Calculated properties

Si₂GeSn (R3m, no. 160), +1% [0001] uniaxial strain; GFN1-xTB (tight binding); volume: 24.7 Å³/atom
Pb₃Se₂Te (P3̄m1, no. 164), (0001)-plane biaxial strain: +1.5%, cell clamped out of plane; MACE-MPA-0 (machine-learned potential) (remark: without LO-TO splitting); top optical phonon: 162 cm-1
intermetallic CuIn₂Sn₂ (C2/c, no. 15); SevenNet-l3i5 (machine-learned potential); shear modulus (Hill average): 8.03 GPa; Young's modulus (Hill average): 22.85 GPa; Poisson's ratio (Hill average): 0.422; longitudinal speed of sound in a polycrystal: 2.873 km/s; transverse speed of sound in a polycrystal: 1.053 km/s; elastic Debye temperature: 122.9 K
gallium monosulfide, 2D sheet, in-plane uniaxial ε = -0.5%, ⊥ shortest lattice translation; HSE06@PBE; electron affinity: 3.56 eV